compound	case	functional	remark	harmonic wavenumber [cm-1]
amorphous SiO$_2$ with 4.1 OH/nm²	band of the scissor of CH2 bonded to C and N (mixed with the antisymmetric deformation of CH3 bonded to C; one mode per cell) at the reacting site after the step O-H* + SiMe3(NEt2) → O-SiMe2(NEt2)* + CH4, simulation cell of 1.5 nm²	GGA-PBEsol	such values missed their lab check in r2SCAN+rVV10; one small patch, and a learned potential made the glass; the product may have lower forms	1415